Relaxed structures from a DFT study of an N dangling bond (backed by two Si) near the interface of Si3N4 on the polar faces of Al0.25Ga0.75N

They can include metastable forms and reference structures, such as a clean host or a free molecule. Learned potentials proposed many of the starting structures, and made any amorphous part.

A reaction's end (Al20Ga55H22N146Si50, charge +1), relaxed in r2SCAN:
293
Lattice="11.4786 0 0 -0.4415 11.4701 0 -0.3003 -0.2072 23.7841" pbc="T T T"
H 7.267 10.319 0.018
N 10.195 1.201 0.474
N 0.041 6.633 0.537
N 9.172 4.409 0.68
N 6.988 1.982 0.776
N 3.832 2.717 0.834
N 0.748 3.523 0.838
N 6.087 5.027 0.765
N 2.124 8.9 0.835
N 10.56 9.682 0.816
N 4.302 11.082 0.776
N 1.634 0.419 0.937
N 3.1 5.806 0.937
N 8.302 7.371 0.916
N 5.242 8.043 0.905
N 7.466 10.424 1.002
Ga 8.736 2.501 1.245
Ga 10.138 7.859 1.329
Al 9.247 10.967 1.312
Ga 6.536 0.281 1.423
Ga 3.356 0.895 1.437
Al 0.404 1.679 1.355
Ga 5.688 3.189 1.398
Ga 10.949 4.873 1.4
Ga 7.832 5.574 1.444
Al 4.76 6.271 1.447
Ga 1.792 7.05 1.371
Al 0.838 10.19 1.407
Ga 2.578 4.1 1.456
Ga 6.984 8.633 1.54
Ga 3.9 9.331 1.492
N 9.225 10.938 3.228
N 0.356 1.755 3.268
N 8.788 2.516 3.25
N 10.963 4.846 3.31
N 10.101 7.843 3.287
N 0.859 10.077 3.318
N 6.526 0.208 3.369
N 3.489 0.955 3.381
N 5.661 3.321 3.354
N 2.574 4.057 3.402
N 7.823 5.547 3.366
N 4.822 6.329 3.368
N 1.734 7.112 3.367
N 6.946 8.614 3.447
N 3.896 9.321 3.416
Ga 1.682 0.445 3.915
Ga 10.095 1.242 3.937
Ga 6.996 2.014 3.93
Ga 9.2 4.287 3.948
Al 3.041 5.83 3.921
Ga 10.545 9.65 3.923
Ga 3.901 2.755 3.983
Ga 0.803 3.519 3.961
Al 6.085 5.057 3.97
Ga -0.034 6.61 3.986
Ga 8.33 7.343 3.971
Al 5.214 8.078 4.009
Al 2.135 8.857 3.99
Ga 7.454 10.435 3.964
Ga 4.342 11.144 4.029
N 2.998 5.844 5.847
N 1.692 0.46 5.89
N 10.095 1.228 5.892
N 6.987 1.958 5.901
N 3.894 2.751 5.927
N 0.774 3.544 5.918
N 9.251 4.3 5.899
N 6.105 5.043 5.857
N -0.032 6.558 5.938
N 8.334 7.359 5.908
N 5.19 8.129 5.89
N 2.163 8.852 5.893
N 10.533 9.652 5.877
N 7.42 10.456 5.918
N 4.368 11.129 5.981
Al 6.546 0.213 6.524
Ga 0.383 1.738 6.549
Ga 8.76 2.5 6.508
Ga 5.668 3.259 6.528
Ga 2.569 4.051 6.515
Al 10.981 4.803 6.516
Ga 7.872 5.557 6.491
Ga 4.773 6.32 6.512
Al 1.72 7.095 6.485
Ga 10.111 7.872 6.522
Ga 6.975 8.643 6.496
Al 3.892 9.365 6.517
Ga 0.83 10.143 6.538
Ga 9.209 10.916 6.534
Ga 3.453 0.964 6.554
N 6.535 0.216 8.432
N 10.99 4.792 8.415
N 7.825 5.553 8.43
N 1.726 7.094 8.377
N 6.944 8.624 8.444
N 3.921 9.328 8.41
N 3.422 1 8.521
N 0.416 1.701 8.527
N 8.758 2.502 8.456
N 5.63 3.283 8.491
N 2.611 4.006 8.481
N 4.827 6.315 8.475
N 10.104 7.908 8.467
N 0.845 10.188 8.515
N 9.21 10.916 8.492
Ga 9.198 4.313 9.021
Al 6.106 5.032 9.043
Ga -0.04 6.604 9.018
Ga 8.313 7.359 9.006
Al 5.222 8.089 9.022
Al 1.717 0.45 9.147
Ga 10.087 1.236 9.1
Ga 6.98 1.997 9.084
Al 3.898 2.755 9.093
Ga 0.841 3.521 9.117
Ga 3.021 5.814 9.081
Ga 2.154 8.855 9.098
Ga 7.424 10.406 9.072
Ga 4.309 11.133 9.054
Ga 10.556 9.688 9.169
N 9.193 4.315 10.949
N 6.127 5.001 10.942
N -0.018 6.644 10.945
N 8.341 7.382 10.919
N 5.21 8.086 10.913
N 3.9 2.761 11
N 2.964 5.84 11.034
N 7.425 10.411 11.04
N 4.261 11.049 11.001
N 1.682 0.448 11.078
N 10.075 1.297 11.059
N 7.041 1.98 11.063
N 0.817 3.498 11.128
N 2.178 8.804 11.075
N 10.553 9.751 11.196
Ga 10.964 4.871 11.514
Ga 4.782 6.273 11.547
Ga 6.461 0.168 11.581
Al 0.362 1.711 11.61
Al 8.787 2.582 11.569
Ga 5.669 3.229 11.615
Ga 7.859 5.622 11.574
Ga 10.095 7.898 11.593
Ga 6.981 8.595 11.555
Al 3.927 9.267 11.595
Ga 3.472 0.963 11.688
Al 1.669 7.068 11.669
Ga 9.127 11.019 11.724
Ga 2.605 4.059 11.77
Ga 0.932 10.108 11.825
H 0.312 1.53 13.218
H 3.645 1.104 13.279
N 6.083 0.017 13.42
N 8.954 2.949 13.38
N 10.79 5.212 13.449
N 6.978 8.291 13.449
N 8.074 5.779 13.494
N 5 6.112 13.451
N 1.398 7.145 13.547
N 9.994 7.831 13.493
N 4.054 8.694 13.556
N 5.567 3.139 13.731
N 2.944 4.267 13.656
N 9.013 0.002 13.794
N 1.559 9.819 13.814
H 6.539 3.401 13.941
H -0.008 4.562 13.86
Si 9.146 4.574 13.928
H 4.258 9.63 13.947
Si 8.396 7.424 14.002
Si 5.489 7.62 14.039
Si -0.215 6.851 14.112
H 0.367 2.752 14.231
Si 4.548 4.659 14.204
Si 2.389 8.333 14.31
H 9.301 10.96 14.328
H 1.505 1.268 14.427
Si 5.624 1.355 14.447
Si 8.824 1.724 14.547
Si 6.949 11.175 14.475
N 0.544 3.39 15.014
N 7.261 1.385 15.144
Si 2.167 3.919 15.123
Si 0.88 10.532 15.123
N 1.557 0.796 15.332
N 9.193 4.329 15.599
N 10.68 10.648 15.568
N 3.348 2.727 15.711
N 8.469 7.864 15.714
N 4.682 0.459 15.78
N 10.072 1.848 15.763
N 5.685 7.657 15.752
N 6.597 10.178 15.789
N 4.691 4.836 15.938
N -0.381 6.804 15.868
Si 10.602 3.474 16.034
N 2.793 8.069 16.015
Si -0.203 0.791 16.197
Si 3.104 1.164 16.188
H 9.026 5.123 16.203
N 1.943 5.263 16.246
Si 7.037 8.586 16.297
Si 4.371 7.929 16.749
Si 4.533 3.354 16.838
Si 9.807 7.59 16.753
N 1.325 10.113 16.768
Si 5.295 10.86 16.793
H 6.426 2.081 16.93
Si 0.493 5.761 17.009
Si 3.435 5.401 17.057
Si -0.336 10.205 17.201
N 4.256 9.579 17.389
N 11.07 4.211 17.472
Si 2.527 9.181 17.461
N 5.687 2.37 17.577
H 6.814 6.051 17.688
N 2.574 1.343 17.786
N 10.327 8.917 17.807
N -0.153 0.329 17.88
N 9.4 6.441 17.945
N 6.859 0.13 18.037
N 3.478 4.005 18.046
N 4.05 6.706 17.951
N 7.086 8.773 18.01
H 2.143 0.573 18.273
N 0.605 6.749 18.444
H 8.715 2.146 18.561
Si 7.927 5.996 18.649
Si 7.372 10.363 18.743
Si 2.664 2.737 18.796
Si 10.055 3.891 18.916
Si 5.908 1.284 19.016
N 9.638 2.209 18.981
N 8.352 4.431 19.195
Si 10.568 6.514 19.233
N 2.099 8.859 19.181
Si 10.345 0.694 19.318
N 8.981 10.673 19.363
Si 10.108 9.295 19.515
Si 6.502 8.128 19.578
Si 4.274 6.281 19.68
N 4.973 -0.064 19.804
N 1.296 3.027 19.824
Si 1.605 7.27 19.796
N 10.93 4.979 19.934
N 3.821 2.295 19.959
N 5.421 4.904 20.009
N 2.565 5.863 20.127
N 7.497 6.863 20.102
N 4.891 7.928 20.123
N 6.401 2.482 20.229
N 9.897 7.771 20.178
N 6.64 9.757 20.177
Si 7.108 4.052 20.298
N 2.139 0.323 20.357
Si 1.718 10.066 20.443
Si 1.124 4.656 20.475
N -0.028 9.894 20.456
Si 4.892 3.373 20.609
Si 3.774 0.74 20.654
Si 4.781 9.738 20.662
Si 1.126 1.599 20.916
N 10.986 0.936 21.009
H -0.387 10.703 20.98
Si 8.692 7.372 21.331
N 0.706 7.37 21.412
H 0.163 8.233 21.376
N 3.135 9.882 21.529
Si 7.259 10.098 21.779
N 8.364 0.289 22.011
N 7.344 4.327 22.034
N 0.774 4.83 22.185
N 9.546 6.03 22.216
N 8.207 8.751 22.175
H 7.558 0.835 22.342
N 4.07 0.945 22.328
N 4.501 3.65 22.261
N 5.527 10.152 22.261
Si 9.8 1.261 22.394
N 1.667 2.299 22.396
N 10.106 3.038 22.377
H 5.464 6.141 22.389
Si -0.162 6.244 22.507
Si 8.954 4.407 22.692
Si 5.759 4.753 22.799
Si 4.048 10.832 22.816
Si 3.421 2.416 22.901
Si 0.368 3.352 22.901
H 1.9 8.671 23.598
H 10.207 9.452 23.575
H 7.942 7.321 23.689
H 4.971 7.893 23.668

A reaction's end (Al20Ga55H22N146Si50, charge +1), relaxed in r2SCAN:
293
Lattice="11.4786 0 0 -0.4415 11.4701 0 -0.3003 -0.2072 23.7841" pbc="T T T"
H 7.266 10.312 0.017
N 10.196 1.202 0.468
N 0.038 6.632 0.536
N 9.171 4.409 0.677
N 6.986 1.98 0.775
N 3.829 2.716 0.832
N 0.746 3.523 0.835
N 6.085 5.026 0.765
N 2.124 8.898 0.835
N 10.561 9.681 0.814
N 4.299 11.082 0.775
N 1.635 0.419 0.945
N 8.3 7.369 0.915
N 5.24 8.042 0.904
N 3.093 5.804 0.953
N 7.464 10.422 1.001
Ga 8.737 2.497 1.241
Ga 10.135 7.86 1.33
Al 9.247 10.968 1.307
Ga 6.535 0.278 1.422
Ga 3.36 0.895 1.441
Al 0.398 1.681 1.353
Ga 5.687 3.187 1.399
Ga 10.946 4.872 1.4
Ga 7.832 5.571 1.445
Al 4.767 6.271 1.448
Ga 1.78 7.055 1.377
Al 0.836 10.185 1.409
Ga 2.572 4.087 1.46
Ga 6.985 8.632 1.541
Ga 3.9 9.331 1.493
N 8.788 2.513 3.247
N 9.227 10.936 3.225
N 0.358 1.753 3.267
N 10.963 4.843 3.309
N 10.102 7.84 3.287
N 0.861 10.076 3.318
N 6.525 0.205 3.368
N 3.488 0.954 3.383
N 5.659 3.319 3.354
N 2.574 4.057 3.402
N 7.822 5.545 3.365
N 4.818 6.325 3.366
N 1.735 7.109 3.368
N 6.946 8.61 3.447
N 3.895 9.319 3.417
Ga 1.682 0.443 3.923
Ga 10.096 1.239 3.938
Ga 6.996 2.011 3.93
Ga 9.2 4.284 3.95
Al 3.039 5.826 3.933
Ga 10.546 9.647 3.926
Ga 3.901 2.752 3.99
Ga 0.802 3.515 3.967
Al 6.085 5.053 3.973
Ga -0.036 6.606 3.992
Ga 8.331 7.341 3.974
Al 5.214 8.077 4.011
Al 2.136 8.855 3.995
Ga 7.455 10.432 3.964
Ga 4.343 11.142 4.033
N 1.694 0.456 5.894
N 10.098 1.225 5.889
N 6.986 1.955 5.899
N 3.893 2.749 5.933
N 0.776 3.539 5.92
N 9.253 4.297 5.898
N 6.105 5.04 5.858
N 2.997 5.838 5.855
N -0.03 6.553 5.942
N 8.337 7.356 5.909
N 5.19 8.124 5.89
N 2.163 8.847 5.896
N 10.538 9.646 5.876
N 7.423 10.451 5.915
N 4.368 11.126 5.986
Al 6.55 0.209 6.526
Ga 8.761 2.496 6.508
Ga 5.669 3.256 6.534
Ga 2.566 4.046 6.531
Al 10.983 4.796 6.524
Ga 7.874 5.554 6.494
Ga 4.774 6.316 6.518
Al 1.72 7.091 6.495
Ga 10.114 7.869 6.53
Ga 6.978 8.639 6.499
Al 3.893 9.36 6.521
Ga 0.831 10.141 6.549
Ga 9.213 10.912 6.534
Ga 3.453 0.961 6.565
Ga 0.384 1.734 6.559
N 6.542 0.209 8.431
N 8.756 2.499 8.447
N 10.996 4.78 8.422
N 7.828 5.549 8.43
N 1.727 7.089 8.386
N 6.947 8.619 8.444
N 3.923 9.322 8.412
N 3.426 0.998 8.535
N 0.42 1.692 8.53
N 5.629 3.28 8.495
N 2.606 3.999 8.498
N 4.826 6.31 8.479
N 10.11 7.903 8.474
N 0.849 10.186 8.524
N 9.219 10.908 8.483
Ga 9.2 4.306 9.025
Al 6.11 5.029 9.047
Ga -0.039 6.592 9.03
Ga 8.318 7.355 9.011
Al 5.226 8.085 9.026
Ga 4.318 11.125 9.049
Ga 10.086 1.231 9.102
Ga 6.983 1.993 9.086
Al 3.9 2.756 9.105
Ga 0.835 3.501 9.15
Ga 3.021 5.809 9.09
Ga 2.154 8.851 9.111
Ga 7.439 10.4 9.073
Al 1.718 0.447 9.17
Ga 10.56 9.687 9.186
N 9.193 4.309 10.947
N 6.132 5.002 10.943
N 8.348 7.377 10.922
N 5.216 8.082 10.917
N 10.062 1.295 11.034
N 3.906 2.767 11.024
N 2.97 5.835 11.048
N -0.015 6.627 10.955
N 7.452 10.399 11.031
N 4.278 11.036 10.999
N 1.711 0.444 11.105
N 7.035 1.973 11.059
N 2.183 8.797 11.083
N 0.813 3.468 11.162
N 10.563 9.749 11.21
Ga 10.964 4.849 11.541
Ga 4.793 6.27 11.55
Ga 6.493 0.148 11.57
Ga 3.511 0.957 11.646
Al 8.785 2.574 11.572
Ga 5.687 3.236 11.637
Ga 7.869 5.617 11.574
Ga 10.103 7.893 11.597
Ga 6.992 8.596 11.557
Al 3.932 9.257 11.602
Al 0.338 1.669 11.703
Al 1.668 7.065 11.672
Ga 2.592 4.06 11.779
Ga 9.142 11.032 11.766
Ga 0.94 10.109 11.86
H 0.033 1.214 13.218
H 2.268 2.171 13.204
H 4.057 1.163 13.305
N 6.118 -0.075 13.391
N 8.911 2.948 13.376
N 6.976 8.283 13.449
H 1.667 1.807 13.48
N 10.786 5.173 13.46
N 8.063 5.774 13.496
N 5.01 6.113 13.459
N 9.994 7.789 13.494
N 1.398 7.132 13.553
N 4.05 8.687 13.558
N 5.583 3.164 13.716
N 2.967 4.323 13.697
N 9.018 -0.009 13.798
N 1.566 9.818 13.813
H -0.058 4.455 13.904
Si 9.136 4.558 13.94
H 4.254 9.625 13.943
H 6.558 3.38 13.952
Si 8.389 7.415 14.01
Si 5.487 7.634 14.047
Si -0.218 6.801 14.121
Si 4.6 4.655 14.236
Si 5.513 1.282 14.332
Si 2.379 8.338 14.311
H 9.33 10.985 14.346
Si 6.96 11.171 14.479
Si 8.811 1.725 14.555
N 7.209 1.369 15.091
N 0.512 3.473 15.068
Si 2.093 3.928 15.146
Si 0.877 10.597 15.102
N 1.521 0.799 15.365
N 10.656 10.662 15.52
N 9.171 4.32 15.608
N 4.628 0.453 15.742
N 3.329 2.77 15.702
N 8.462 7.865 15.713
N 10.041 1.841 15.785
N 5.684 7.658 15.758
N 6.581 10.176 15.791
N -0.386 6.786 15.874
Si 10.61 3.467 16.019
N 4.747 4.834 15.962
N 2.809 8.049 16.011
Si -0.118 0.843 16.09
Si 3.013 1.179 16.125
H 9 5.115 16.208
N 1.98 5.314 16.268
Si 7.033 8.591 16.3
Si 9.805 7.59 16.749
N 1.266 10.022 16.742
Si 4.548 3.343 16.828
Si 4.374 7.932 16.761
Si 5.262 10.88 16.76
H 6.403 2.035 16.895
Si 0.484 5.735 17.007
Si 3.473 5.4 17.07
Si -0.387 10.226 17.142
N 4.225 9.587 17.372
N 11.034 4.222 17.493
Si 2.488 9.174 17.456
N 5.68 2.336 17.56
H 6.801 6.051 17.697
N -0.149 0.342 17.844
N 2.583 1.36 17.774
N 10.298 8.928 17.788
N 6.839 0.119 18.025
N 3.501 3.995 18.044
N 9.387 6.454 17.951
N 4.078 6.707 17.965
N 7.074 8.769 18.012
H 1.932 0.666 18.119
H 8.763 2.136 18.444
N 0.596 6.741 18.452
Si 7.919 6.002 18.652
Si 7.367 10.364 18.733
Si 2.667 2.731 18.79
Si 10.039 3.887 18.916
Si 5.906 1.276 19.009
N 9.618 2.208 18.993
N 8.348 4.441 19.206
Si 10.556 6.524 19.229
N 2.099 8.85 19.186
Si 10.356 0.696 19.266
N 8.975 10.68 19.351
Si 10.106 9.308 19.489
Si 6.5 8.136 19.579
Si 4.279 6.29 19.689
N 4.975 -0.065 19.81
N 1.302 3.036 19.822
Si 1.599 7.27 19.795
N 10.93 4.984 19.938
N 3.816 2.299 19.965
N 5.419 4.91 20.017
N 2.565 5.864 20.126
N 7.494 6.87 20.109
N 4.891 7.936 20.133
N 6.393 2.484 20.217
N 9.893 7.784 20.177
N 6.639 9.764 20.176
Si 7.107 4.047 20.298
N 2.137 0.326 20.352
Si 1.71 10.071 20.431
Si 1.136 4.658 20.473
N -0.033 9.894 20.45
Si 3.769 0.742 20.648
Si 4.887 3.375 20.608
Si 4.779 9.744 20.663
Si 1.121 1.6 20.905
N 10.982 0.942 20.99
H -0.396 10.706 20.968
Si 8.688 7.383 21.33
N 0.697 7.372 21.411
H 0.163 8.242 21.375
N 3.13 9.883 21.526
Si 7.256 10.105 21.776
N 8.361 0.291 22.012
N 7.342 4.321 22.035
N 0.774 4.832 22.183
N 9.546 6.029 22.208
N 8.199 8.754 22.182
N 4.066 0.946 22.326
N 4.499 3.65 22.263
N 5.524 10.155 22.263
H 7.56 0.834 22.359
Si 9.802 1.26 22.371
N 1.662 2.296 22.393
N 10.106 3.041 22.372
H 5.464 6.14 22.392
Si -0.166 6.245 22.504
Si 8.952 4.404 22.689
Si 5.759 4.75 22.798
Si 4.043 10.833 22.813
Si 3.417 2.414 22.898
Si 0.365 3.351 22.897
H 1.899 8.67 23.597
H 10.209 9.45 23.573
H 7.939 7.322 23.689
H 4.972 7.896 23.667

A reaction's end (Al20Ga55H22N146Si50, charge +1), relaxed in r2SCAN:
293
Lattice="11.4786 0 0 -0.4415 11.4701 0 -0.3003 -0.2072 23.7841" pbc="T T T"
H 7.256 10.323 0.017
N 10.195 1.203 0.472
N 0.042 6.634 0.538
N 9.175 4.41 0.68
N 6.988 1.983 0.779
N 3.832 2.718 0.837
N 0.749 3.524 0.839
N 6.089 5.03 0.769
N 2.124 8.901 0.835
N 10.56 9.683 0.813
N 4.303 11.082 0.778
N 1.635 0.42 0.941
N 3.1 5.807 0.943
N 8.302 7.373 0.914
N 5.241 8.044 0.906
N 7.464 10.425 1
Ga 8.739 2.501 1.239
Ga 10.137 7.861 1.325
Al 9.246 10.969 1.305
Ga 6.535 0.282 1.423
Ga 3.357 0.896 1.436
Al 0.403 1.681 1.352
Ga 5.688 3.191 1.397
Ga 10.951 4.875 1.398
Ga 7.835 5.575 1.443
Al 4.762 6.272 1.447
Ga 1.791 7.052 1.37
Al 0.837 10.19 1.405
Ga 2.578 4.1 1.455
Ga 6.984 8.634 1.537
Ga 3.9 9.332 1.491
N 8.786 2.517 3.248
N 9.223 10.939 3.225
N 0.354 1.757 3.268
N 10.961 4.848 3.31
N 10.098 7.845 3.286
N 0.857 10.078 3.317
N 6.524 0.209 3.37
N 3.487 0.957 3.382
N 5.659 3.323 3.356
N 2.573 4.059 3.404
N 7.822 5.55 3.365
N 4.821 6.332 3.37
N 1.732 7.115 3.368
N 6.944 8.615 3.446
N 3.893 9.323 3.417
Ga 1.68 0.446 3.91
Ga 10.092 1.243 3.932
Ga 6.994 2.016 3.926
Ga 9.197 4.288 3.944
Al 3.038 5.832 3.917
Ga 10.542 9.652 3.92
Ga 3.899 2.756 3.982
Ga 0.8 3.52 3.958
Al 6.084 5.059 3.968
Ga -0.037 6.613 3.982
Ga 8.329 7.346 3.969
Al 5.213 8.081 4.008
Al 2.133 8.859 3.988
Ga 7.452 10.436 3.961
Ga 4.34 11.145 4.027
N 2.993 5.847 5.848
N 1.688 0.462 5.886
N 10.09 1.228 5.888
N 6.983 1.96 5.9
N 3.891 2.753 5.93
N 0.769 3.547 5.918
N 9.245 4.302 5.896
N 6.101 5.046 5.856
N -0.037 6.562 5.936
N 8.33 7.362 5.909
N 5.186 8.133 5.89
N 2.159 8.856 5.893
N 10.53 9.654 5.875
N 7.417 10.457 5.917
N 4.364 11.131 5.982
Al 6.542 0.214 6.522
Ga 0.377 1.737 6.541
Ga 8.757 2.501 6.503
Ga 5.667 3.262 6.523
Ga 2.564 4.054 6.508
Al 10.974 4.807 6.508
Ga 7.869 5.56 6.488
Ga 4.771 6.324 6.506
Al 1.713 7.1 6.479
Ga 10.107 7.877 6.521
Ga 6.972 8.646 6.497
Al 3.888 9.368 6.516
Ga 0.824 10.146 6.536
Ga 9.205 10.917 6.533
Ga 3.448 0.963 6.55
N 6.53 0.216 8.432
N 8.752 2.503 8.45
N 10.979 4.797 8.408
N 7.819 5.556 8.429
N 1.717 7.102 8.374
N 6.938 8.627 8.446
N 3.915 9.332 8.412
N 3.415 1 8.521
N 0.408 1.7 8.518
N 5.628 3.287 8.489
N 2.604 4.012 8.482
N 4.822 6.32 8.473
N 10.098 7.913 8.467
N 0.838 10.192 8.514
N 9.205 10.915 8.49
Ga 9.188 4.313 9.017
Al 6.101 5.038 9.04
Ga -0.049 6.607 9.014
Ga 8.308 7.362 9.005
Al 5.216 8.095 9.022
Ga 10.08 1.235 9.1
Ga 6.978 1.996 9.077
Al 3.896 2.755 9.073
Ga 0.821 3.518 9.092
Ga 3.015 5.828 9.058
Ga 2.145 8.864 9.101
Ga 7.422 10.409 9.076
Ga 4.305 11.135 9.055
Al 1.707 0.453 9.151
Ga 10.552 9.693 9.177
N 9.182 4.311 10.946
N 6.118 5.01 10.945
N -0.026 6.646 10.942
N 8.335 7.381 10.919
N 5.201 8.088 10.916
N 3.897 2.77 10.987
N 2.957 5.863 11.027
N 7.422 10.412 11.045
N 4.257 11.053 11.007
N 1.672 0.454 11.08
N 10.062 1.296 11.051
N 7.032 1.98 11.058
N 0.8 3.502 11.103
N 2.17 8.811 11.076
N 10.55 9.753 11.204
Ga 10.948 4.874 11.51
Ga 4.779 6.281 11.547
Ga 6.461 0.168 11.589
Al 0.344 1.711 11.635
Al 8.78 2.577 11.573
Ga 5.673 3.232 11.593
Ga 2.582 4.081 11.625
Ga 7.859 5.623 11.575
Ga 10.087 7.903 11.594
Ga 6.977 8.596 11.556
Al 3.917 9.27 11.602
Ga 3.459 0.958 11.679
Al 1.653 7.085 11.665
Ga 9.127 11.022 11.744
Ga 0.929 10.117 11.858
H 0.255 1.561 13.222
H 3.648 1.161 13.264
N 6.102 0.02 13.428
N 8.928 2.937 13.386
N 10.78 5.193 13.443
N 6.966 8.267 13.444
N 8.053 5.76 13.5
N 4.938 6.115 13.469
N 1.406 7.113 13.55
N 9.985 7.805 13.489
H 3.234 3.053 13.593
N 3.022 4.061 13.635
N 4.048 8.695 13.556
N 5.611 3.139 13.742
N 9.032 -0.012 13.8
N 1.557 9.81 13.813
H 6.602 3.359 13.908
H -0.03 4.526 13.853
Si 9.136 4.559 13.933
Si 8.387 7.407 14.006
Si 5.473 7.63 14.048
H 4.246 9.629 13.953
Si -0.22 6.831 14.11
H 0.458 2.663 14.294
Si 4.67 4.652 14.253
Si 2.376 8.332 14.32
H 9.333 10.962 14.35
Si 5.654 1.334 14.484
Si 6.972 11.166 14.485
Si 8.856 1.709 14.563
N 0.551 3.405 15.005
Si 0.895 10.599 15.107
N 7.287 1.37 15.167
Si 2.15 3.891 15.22
N 1.535 0.806 15.369
N 10.673 10.65 15.533
N 9.197 4.321 15.604
N 3.365 2.738 15.729
N 8.462 7.849 15.712
N 4.67 0.476 15.777
N 10.112 1.84 15.76
N 5.684 7.65 15.755
N 6.589 10.167 15.789
N -0.38 6.791 15.863
Si 10.608 3.463 16.035
N 4.731 4.824 15.965
N 2.805 8.04 16.011
Si -0.094 0.805 16.143
Si 3.025 1.163 16.155
H 9.036 5.117 16.207
N 1.972 5.279 16.237
Si 7.036 8.58 16.302
Si 9.805 7.584 16.75
N 1.288 10.026 16.749
Si 4.37 7.936 16.753
Si 5.279 10.863 16.79
H 6.448 2.08 16.95
Si 4.547 3.336 16.869
Si 0.497 5.765 17.008
Si 3.463 5.404 17.075
Si -0.364 10.198 17.155
N 4.242 9.581 17.381
N -0.389 4.213 17.465
Si 2.506 9.166 17.459
N 5.707 2.367 17.596
H 6.822 6.041 17.69
N 2.593 1.354 17.795
N 10.301 8.914 17.791
N -0.14 0.316 17.862
N 9.407 6.43 17.941
N 6.856 0.119 18.037
N 4.069 6.708 17.961
N 7.082 8.764 18.012
N 3.484 4.005 18.055
H 2.054 0.611 18.215
N 0.615 6.75 18.439
H 8.74 2.145 18.534
Si 7.935 5.989 18.652
Si 7.376 10.357 18.741
Si 2.67 2.73 18.809
Si 10.07 3.888 18.914
Si 5.921 1.271 19.029
N 9.656 2.208 18.971
N 8.363 4.426 19.2
Si 10.575 6.514 19.228
N 2.111 8.85 19.192
Si 10.366 0.684 19.282
N 8.982 10.671 19.358
Si 10.113 9.296 19.499
Si 6.506 8.124 19.582
Si 4.282 6.28 19.694
N 4.982 -0.065 19.815
N 1.298 3.028 19.829
Si 1.611 7.27 19.802
N 10.94 4.981 19.931
N 3.824 2.301 19.977
N 5.428 4.901 20.016
N 2.571 5.861 20.13
N 7.504 6.859 20.102
N 4.898 7.924 20.135
N 6.409 2.476 20.239
N 9.903 7.77 20.17
N 6.644 9.753 20.178
Si 7.118 4.046 20.302
N 2.144 0.322 20.365
N -0.024 9.89 20.449
Si 1.721 10.066 20.44
Si 1.13 4.655 20.479
Si 4.902 3.369 20.62
Si 3.777 0.74 20.658
Si 4.785 9.736 20.667
Si 1.126 1.594 20.918
N 10.988 0.934 21
H -0.387 10.7 20.97
Si 8.701 7.372 21.327
N 0.709 7.369 21.414
H 0.167 8.233 21.373
N 3.14 9.881 21.532
Si 7.266 10.095 21.778
N 8.368 0.285 22.012
N 7.349 4.327 22.037
N 0.779 4.831 22.188
N 9.552 6.029 22.214
N 8.213 8.747 22.175
H 7.563 0.829 22.348
N 4.074 0.945 22.334
N 4.508 3.65 22.271
N 5.533 10.15 22.266
Si 9.806 1.258 22.379
N 1.669 2.297 22.399
N 10.109 3.038 22.376
H 5.471 6.143 22.393
Si -0.159 6.243 22.506
Si 8.96 4.407 22.691
Si 5.765 4.755 22.802
Si 4.052 10.831 22.817
Si 3.423 2.416 22.903
Si 0.37 3.351 22.901
H 1.901 8.673 23.598
H 10.207 9.452 23.573
H 7.942 7.324 23.687
H 4.97 7.895 23.669
